Computed values

With B2GP-PLYP-D3(BJ)//ωB97X-D3(BJ), we obtain for the gas-phase dissociative electron attachment e⁻ + Mg(NEtMe)(OH) → Mg(OH)⁻ + NEtMe (remark: not checked against measurements) a reaction threshold energy from thermochemistry at 0 K of 1.85 eV.
Calculations on the gas-phase dissociative ionization e⁻ + Ru(C6H6)(cod) → Ru(cod) + C6H6⁺ + 2 e⁻ (cod: 1,5-cyclooctadiene) with PBE0-D3(BJ)//ωB97X-D3(BJ) (remark: not checked against measurements) yield a reaction threshold energy from thermochemistry at 0 K of 11.45 eV.
Calculations on the gas-phase dissociative ionization e⁻ + TiCl(OMe)2 → Ti(OMe)2⁺ + Cl + 2 e⁻ with PBE0-D3(BJ)//ωB97X-D3(BJ) (remark: not checked against measurements) yield a reaction threshold energy from thermochemistry at 0 K of 11.25 eV.
With PBE0-D3(BJ)//ωB97X-D3(BJ), we obtain for the gas-phase ion-pair formation e⁻ + FeCpH(CO) → FeCp(CO)⁺ + H⁻ + e⁻ (remark: not checked against measurements; a ground state's spin is unsure) a reaction threshold energy from thermochemistry at 0 K of 8.58 eV.
Calculations on the gas-phase dissociative electron attachment e⁻ + NiMe2 → NiMe + CH3⁻ with r²SCAN-D4//ωB97X-D3(BJ) (remark: not checked against measurements; a ground state's spin is unsure) yield a reaction threshold energy from thermochemistry at 0 K of 2.06 eV.
With CCSD(T)//ωB97X-D3(BJ), we obtain for the gas-phase dissociative ionization e⁻ + SiClI3 → SiClI2⁺ + I + 2 e⁻ (remark: not checked against measurements) a reaction threshold energy from thermochemistry at 0 K of 10.20 eV.
With CCSD(T)//ωB97X-D3(BJ), we obtain for the gas-phase dissociative ionization e⁻ + SiMe(NH2)3 → Si(NH2)3 + CH3⁺ + 2 e⁻ (remark: not checked against measurements) a reaction threshold energy from thermochemistry at 0 K of 13.84 eV.
Calculations on the gas-phase ion-pair formation e⁻ + SiMe(vinyl) → Si(vinyl)⁺ + CH3⁻ + e⁻ with B2GP-PLYP-D3(BJ)//ωB97X-D3(BJ) (remark: not checked against measurements) yield a reaction threshold energy from thermochemistry at 0 K of 9.88 eV.
With ωB97M-V//ωB97X-D3(BJ), we obtain for ReH2⁺ formation from gas-phase ReH3 (e⁻ + ReH3 → ReH2⁺ + H + 2e⁻) (remark: not checked against measurements; a ground state's spin is unsure) a reaction threshold energy from thermochemistry at 0 K of 10.23 eV.
Calculations on the gas-phase dissociative electron attachment e⁻ + Mo(O)H → MoH⁻ + O with ωB97M-V//ωB97X-D3(BJ) (remark: not checked against measurements; a ground state's spin is unsure) yield a reaction threshold energy from thermochemistry at 0 K of 5.27 eV.
Calculations on the gas-phase dissociative ionization e⁻ + Si(O)Me → SiMe⁺ + O + 2 e⁻ with ωB97M-V//ωB97X-D3(BJ) (remark: not checked against measurements) yield a reaction threshold energy from thermochemistry at 0 K of 12.87 eV.
Calculations on the gas-phase dissociative ionization e⁻ + [LiH]2 → LiH⁺ (as loosely held pieces) + LiH + 2 e⁻ with CCSD(T)//ωB97X-D3(BJ) (remark: not checked against measurements) yield a reaction threshold energy from thermochemistry at 0 K of 9.69 eV.
With B2GP-PLYP-D3(BJ)//ωB97X-D3(BJ), we obtain for the ionizing collision of an electron with a free SO2Cl molecule producing SOCl + O⁺ + 2e (remark: not checked against measurements) a reaction threshold energy from thermochemistry at 0 K of 17.20 eV.
Calculations on the gas-phase dissociative ionization e⁻ + Ru(chd)(CO) → Ru(chd) + CO⁺ + 2 e⁻ (chd: 1,3-cyclohexadiene) with ωB97M-V//ωB97X-D3(BJ) (remark: not checked against measurements) yield a reaction threshold energy from thermochemistry at 0 K of 16.32 eV.
With B2GP-PLYP-D3(BJ)//ωB97X-D3(BJ), we obtain for the Si⁺ + SiH3O + 2e⁻ product channel in the electron ionization of gas-phase Si(OSiH3) (remark: not checked against measurements) a reaction threshold energy from thermochemistry at 0 K of 13.26 eV.
With B2GP-PLYP-D3(BJ)//ωB97X-D3(BJ), we obtain for the gas-phase dissociative ionization e⁻ + GeCl4 → GeCl3 + Cl⁺ + 2 e⁻ (remark: not checked against measurements) a reaction threshold energy from thermochemistry at 0 K of 16.65 eV.